Formula & Symmetry & Functional & DOS within ~0.2 eV of E$_F$ [states/eV per atom] & Modulus of rigidity (Hill average) [GPa] & VRH Young's modulus [GPa] & Single-crystal elastic constant C11 [GPa] & Single-crystal elastic constant C12 [GPa] & Single-crystal elastic constant C13 [GPa] \\
\hline
Pt$_5$Pd$_3$ & R$\bar{3}$m, No. 166 & DFT (PBEsol) & 1.827 & 69.84 & 192.2 & 372.6 & 211.5 & 197.5 \\